Computed values

gaseous MoCl(OEt), name: chloro(ethoxo)molybdenum
functional: binary-encounter-Bethe (BEB) theory on G0W0 levels//ωB97X-D3(BJ)
remark: not checked against measurements
total electron-impact ionization cross section at 8 eV: 0.00857 Å²
total electron-impact ionization cross section at 10 eV: 0.435 Å²
total electron-impact ionization cross section at 12 eV: 1.26 Å²
total electron-impact ionization cross section at 15 eV: 3.45 Å²
total electron-impact ionization cross section at 20 eV: 7.25 Å²
total electron-impact ionization cross section at 30 eV: 12.3 Å²

bare MgO(100), C atom (bonded to 3 H and C; one of 4 alike) of intact adsorbed SiH2(NEt2)2, coverage 0.57 per nm²
functional: PBEsol ΔSCF on r2SCAN+rVV10 geometries
remark: its lab check passed, but had no case like this
EB(C 1s) (adsorbate-free surface E_vac = 0, calibrated to one experimental line): 289.50 eV

a-Ga-Zn-O (cation ratio Ga:Zn = 2:1), Ga atom (bonded to 4 O at 1.86 to 1.98 Å), sample 4, generated by quenching, no defect introduced
functional: r2SCAN with semicore states
remark: such values missed their lab check; a learned potential made the glass; the sign means little, as η is near 1
C_Q (e²qQ/h) of ⁷¹Ga: -21.4 MHz

Co (Fm-3m), H-O pair (interstitial H and interstitial O), 108-site supercell
functional: RPBE on rescaled r2SCAN geometries
remark: not checked against measurements; only an order of magnitude, with no vibrational entropy
log₁₀ K_pair at 100 °C (dilute-limit equilibrium ratio of pair concentration to the product of isolated-solute concentrations, all per host atom): 1.3
log₁₀ K_pair at 400 °C (dilute-limit equilibrium ratio of pair concentration to the product of isolated-solute concentrations, all per host atom): 1.2

Q³ α-cristobalite SiO₂(101) surface (4.9 SiOH nm⁻²), band of the symmetric C-H stretch of CH3 bonded to N (2 modes per cell) at the reacting site before the step O-Hf(C5H5)(NMe2)(OH)* + H2O → O-Hf(C5H5)(OH)2* + HNMe2 (earlier: HfCp(NMe2)3 binds at O-H and loses NMe2 as HNMe2, then H2O replaces the grafted group's NMe2 with OH, releasing HNMe2), simulation cell of 1.6 nm²
functional: r2SCAN+rVV10
remark: not checked against measurements
absolute IR intensity A per cell (E-field perpendicular to the surface): 73 km/mol

amorphous In-Ga-Zn oxide (In:Ga:Zn = 2:1:2), O atom (bonded to 2 In, 1 Ga and 1 Zn; to 1 In, 1 Ga and 2 Zn without the defect; 2.23 Å from the defect) at an O vacancy with one H 3.2 Å away (charge -1; as H on metal; the missing O was bonded to 1 In, 1 Ga and 2 Zn; the metals nearest to the vacant site are Ga at 1.5 Å, In at 1.9 Å, Zn at 2.2 Å, In at 3.0 Å and In at 3.6 Å)
functional: r²SCAN
remark: not checked against measurements; a learned potential made the glass; metals trap two of the electrons, and in HSE06 such forms are almost never as stable as charge +1; without the cell's charged background, about 0.2 eV higher per unit of positive charge; with the core hole its sign may differ
initial-state oxygen 1s core-electron binding energy minus its mean value in the film without defects: -0.09 eV
initial-state O 1s core-level binding energy shift relative to the same atom in the defect-free structure: -0.28 eV

AlAs (F-43m) with Ge on 6.25% of the As sites (1.4×10²¹ cm⁻³), periodic array of neutral dopants, at the undoped r2SCAN lattice, no spin-orbit coupling
functional: r²SCAN
remark: not checked against measurements
EV − EF: 0.176 eV
height of the conduction-band minimum (CBM) above the Fermi energy: 1.780 eV

amorphous In-Ga-Zn-O (In:Ga:Zn = 1:3:2), O atom (bonded to 1 In and 2 Ga at 1.84 to 2.18 Å), sample 8, generated by quenching, no defect introduced
functional: r2SCAN with semicore states
remark: such values missed their lab check; a learned potential made the glass
C_Q(¹⁷O): 4.65 MHz

the reaction SiH3CH3* → SiH2CH3* + H* on Si-terminated NiSi2(111) precovered with 15.6 Si per nm², 1.15 nm² cell
functional: r2SCAN+rVV10//rev-vdW-DF2
remark: the same calculation in rev-vdW-DF2 missed its lab check on clean surfaces' barriers
energy barrier for the surface reaction from the adsorbed initial state: 0.86 eV
TS energy vs. gas-phase reactant: 0.62 eV
transition-state destabilization relative to the clean surface, both energies referenced to the gas (positive = less stable): 0.22 eV

Al(CH₃)₂ClI* → Al(CH₃)₂I* + Cl* on D0₂₃-ZrAl₃(110), Al-terminated
functional: rev-vdW-DF2
Al-Cl bond length in the transition state (breaking bond): 2.87 Å
transition-state imaginary-mode wavenumber with immobile slab atoms, sign dropped: 59 cm-1
net QTAIM charge on the adsorbate in the transition state: -0.92 e
ZPE correction to the forward barrier: -0.01 eV

hydroxyl-terminated α-Al₂O₃(11̄02) (4.1 terminal + 4.1 bridging OH per nm²), ordered monolayer of the aminosilane C22H49NSi (O-H* + R-SiMe2(NMe2) → O-SiMe2R* + HNMe2, R = octadecyl)
functional: optB88-vdW on rev-vdW-DF2 geometries
remark: this kind of calculation missed its lab check
surface density that minimises the energy per molecule, of the two values 2.05 and 2.74: 2.05 molecules/nm²

β-Ga₂O₃, Ge–O defect pair (Ge_Ga–Oᵢ), charge 0, spin 1/2, on the Ga site with 4 O at a mean 1.84 Å, about C1 symmetry, nucleus: Ga with 5 O at 1.86 to 1.99 Å, 1.99 Å from the atom with the most spin
functional: HSE06
remark: this charge is never the stable one; the isotropic part lacks core polarization
⁶⁹Ga isotropic hyperfine coupling: -52.3 MHz
⁶⁹Ga anisotropic hyperfine parameter b (A∥ = a + 2b): 2.08 MHz

amorphous In-Ga-Zn-O (In:Ga:Zn = 5:1:3), O atom (bonded to 1 In, 1 Ga and 1 Zn; 2.66 Å from the defect) at an O vacancy (charge 0; the missing O was bonded to 2 In, 1 Ga and 1 Zn; nearest metals In at 1.7 Å, In at 1.9 Å, Zn at 2.6 Å, Ga at 3.2 Å and Ga at 3.3 Å)
functional: HSE06 on r2SCAN geometries
remark: such values missed their lab check; a learned potential made the glass
C_Q(¹⁷O): 5.53 MHz

cubic La2O3 (Ia-3), interstitial Pd
functional: DD-RSH-CAM
remark: a lower state may be missing; less sure for a partly filled d or f shell; r2SCAN misplaces the host's 4f levels; a charge may not be stable; the host's gap may be too wide; this method missed its lab check
ε(3−/4−) − Ev: 5.95 eV
Ec − ε(3−/4−): 0.26 eV

reaction Ti(N(CH3)2)3Cp(g) + 2 SiH3Cl(g) → TiSi(s) + 3 CH3NCH2(g) + SiCl2(g) + 5/2 C2H4(g) + 2 H2(g)
functional: optB88-vdW//rev-vdW-DF2
remark: this method missed its lab check, putting depositions too far uphill
electronic reaction energy ΔEr: 5.62 eV
thermodynamic driving force as ΔG of reaction at 200 °C, each gas at 1 bar: 1.31 eV
thermodynamic driving force as ΔG of reaction at 300 °C, each gas at 1 bar: 0.48 eV
thermodynamic driving force as ΔG of reaction at 400 °C, each gas at 1 bar: -0.34 eV

amorphous In-Ga-Zn-O (In:Ga:Zn = 3:1:1), O atom (bonded to 4 In at 2.17 to 2.27 Å), sample 6, generated by quenching, no defect introduced
functional: LAK on r2SCAN geometries
remark: such values missed their lab check; a learned potential made the glass
C_Q(¹⁷O): -2.20 MHz

amorphous In-Ga-Zn-O (In:Ga:Zn = 1:1:2), Ga atom (neighbours O at 1.83, 1.84 and 1.84 Å; H at 1.63 Å; nearest metal Zn at 3.10 Å; 1.63 Å from the defect) at an O vacancy holding one H (charge +1; as H on metal; the missing O was bonded to 2 Ga and 1 Zn; nearest metals Ga at 1.8 Å, Zn at 2.2 Å, Ga at 2.9 Å, Zn at 3.1 Å and Zn at 3.2 Å)
functional: r²SCAN
remark: such values missed their lab check; a learned potential made the glass; includes a lasting rearrangement of the glass
C_Q (e²qQ/h) of ⁷¹Ga: 6.4 MHz
ηQ: 0.19

β-Si₃N₄(0001) (NH₂: 6.0 nm⁻², NH: 6.0 nm⁻²), band of the bend of NH bonded to two Si (the higher in wavenumber of 2 such; 2 modes per cell) at the reacting site before the step N-H* + MoF6 → N-MoF5* + HF, simulation cell of 1.5 nm²
functional: GGA-PBEsol
remark: not checked against measurements; other bonds also changed, which the equation doesn't show
absolute IR intensity A per cell (E-field perpendicular to the surface): 21 km/mol

vanadium silicide (VSi₂) (P6₂22, no. 180), interstitial S atom (Sᵢ), S₂ partial pressure of 1 bar, provided no compound precipitates
functional: PBEsol on rescaled r2SCAN geometries
remark: not checked against measurements
log10 of the sulfur solubility (atoms per host atom) at 100 °C: -63.5
log10 of the sulfur solubility (atoms per host atom) at 400 °C: -37.7
log10 of the sulfur solubility (atoms per host atom) at 800 °C: -25.6

Si, Au–C defect pair (Au_Si–Cᵢ), net magnetization 2 μB (q = +1), 1 μB (q = 0)
functional: HISS
remark: the same atoms are lower as another defect; the spin is unsure; such barriers missed their lab check, and real ones can be far lower
Marcus barrier for conduction-band electron capture by the +1 charge state: 2.23 eV
Marcus-theory energy barrier to hole capture, initial charge 0: 0.03 eV

3C-SiC (F-43m) with Mg on 1.56% of the Si sites (7.6×10²⁰ cm⁻³), periodic array of neutral dopants, at the undoped r2SCAN lattice, no spin-orbit coupling
functional: r²SCAN
remark: not checked against measurements; the valence band edge is ill-defined
energy of the lowest majority-spin VBM-derived level relative to the undoped VBM: -0.241 eV
spectral weight of the lowest component of the split valence band maximum in the majority-spin channel: 22 %
doping-induced energy shift of the second-lowest VBM sublevel, majority spin: 0.067 eV
share of the valence-band-edge spectral weight in its second-lowest split component (majority spin): 77 %

OsAl (Pm-3m), Sc migration by the vacancy mechanism, on Al's site, paired with a vacancy of Al, rich limits set by the pure elements or spontaneous vacancies, ignoring other compounds
functional: r²SCAN
remark: this method missed its lab check; an upper bound; diffusion in real samples may be far faster
activation energy of diffusion with equilibrium vacancies, Os-rich: 6.19 eV
activation energy of diffusion with equilibrium vacancies, Al-rich: 7.08 eV

4H-SiC, F–Ti defect pair (F_C–Ti_Si), 4H polytype, charge 0, spin 1/2, on the hexagonal site of Si and the quasi-cubic site of C, about Cs symmetry, nucleus: Si with 3 C at 1.86 to 1.93 Å, 2.88 Å from the atom with the most spin, mean of 2 alike
functional: HSE06
remark: the isotropic part lacks core polarization
smallest-magnitude principal value of the ²⁹Si hyperfine tensor: -46.9 MHz
middle principal silicon-29 HFC value by magnitude: -49.0 MHz
largest-magnitude principal value of the ²⁹Si hyperfine tensor: -82.2 MHz

ordered Hf₀.₅Zr₀.₅O₂ (Pc, no. 7), Sr–Ti defect pair (Sr_Hf–Ti_Hf), polar orthorhombic phase, Hf and Zr in alternate (001) planes, charge -1, spin 1/2, about C1 symmetry, nucleus: Ti with 6 O at 1.77 to 2.22 Å, part of the defect, 3.87 Å from the atom with the most spin
functional: HSE06
remark: not checked against measurements; this charge is never the stable one
⁴⁷Ti quadrupolar coupling constant: -35.5 MHz
quadrupolar asymmetry parameter ηQ: 0.79

Zr (P6₃/mmc, no. 194), interstitial Li atom (Liᵢ)
functional: r²SCAN
remark: not checked against measurements
heat of solution of Li from bulk lithium: 2.37 eV

gaseous H2S2, name: disulfane
functional: binary-encounter-Bethe (BEB) theory on G0W0 levels//ωB97X-D3(BJ)
remark: this method missed its lab check
peak value of the total electron ionisation cross-section Q_ion: 8.52 Å²

amorphous SiO2 on monolayer MoS2, O atom (bonded to 2 Si at 1.61 Å with an angle of 137°; 5.3 Å from the defect's centre; 6.5 Å into the amorphous SiO2 from the interface) at an O vacancy (charge 0; 1.8 Å into the amorphous SiO2 from the interface) in a stack
functional: r2SCAN ΔSCF on HSE06+D3(BJ) geometries
remark: atoms' shifts narrowly missed their lab check; one small model of the interface
defect-induced shift in the O 1s binding energy of the same atom: -0.09 eV

zinc blende AlN with Zn on 8.33% of the cation sites and Ge on 8.33% of the cation sites, stress-free, one quasi-random Al40Zn4Ge4N48 cell
functional: r2SCAN+rVV10
mean Bader net atomic charge on aluminum: 2.49 e
mean Bader net atomic charge on germanium: 2.05 e
mean Bader net atomic charge on zinc: 1.08 e
mean Bader net atomic charge on nitrogen: -2.34 e

Cu (Fm3̄m, no. 225), I adatom on the (100) surface, surface: vicinal (9 1̄ 1) (no reconstruction), step-edge direction: [011], terrace width: 11.4 Å, coverage: 1 I per 7.6 Å of step, adsorption site: step, coordination: 2 Cu (step edge) + 1 Cu (step foot)
functional: GGA-PBEsol
Δz above the unrelaxed step-edge atoms: 0.95 Å
Δx from the unrelaxed step edge (+x towards the lower terrace): 1.95 Å
d_min(I-Cu): 2.59 Å

entrance-channel complex of the gas-phase RuH₂(PF₃)₃ + SiH₂Cl₂ → RuH₂(SiH₂Cl)Cl(PF₃)₃ oxidative addition, singlet spin state
functional: ωB97X-D3(BJ)
entropy with respect to the infinitely separated reactants (298 K, 1 bar): -187.5 J/(mol K)
ruthenium–hydrogen interatomic distance for the additional bond joining the reactants: 1.66 Å
Mayer bond order of the additional Ru–H bond between the two reactants: 0.50
hydrogen–silicon interatomic distance for the additional bond joining the reactants: 2.19 Å
Mayer bond order of the additional H–Si bond between the two reactants: 0.17
overall charge on the first reactant's atoms by Hirshfeld (stockholder) partitioning: 0.17 e

pristine (111) facet of Al, ordered monolayer of the phosphonic acid C4H11O3P (R-PO(OH)2 → RPO3* + H2, R = butyl), molecules packed at 3.63 per nm², 1 to a cell
functional: optB88-vdW on rev-vdW-DF2 geometries
remark: not checked against measurements; noisy by about 0.05 eV
φ (uncoated substrate): 4.22 eV

the reaction N2O* → NO* + N* on Rh(111) precovered with 6.0 Cl per nm², 1.01 nm² cell
functional: harmonic transition-state theory on optB88-vdW//rev-vdW-DF2
remark: the same calculation in rev-vdW-DF2 missed its lab check on clean surfaces' barriers; the barrier may be too high, as the path starts above the reactants' lowest state
log10(k1/s⁻¹), forward step, T = 200 °C: 5.5
log10(k1/s⁻¹), forward step, T = 300 °C: 6.6
log10(k1/s⁻¹), forward step, T = 400 °C: 7.4
log10 of the reverse rate coefficient in s⁻¹ per surface site at 300 °C, for unit coverages of the reacting species: -0.1
log10 of the reactive uptake coefficient at 300 °C, excluding site blocking by the layer: -4.0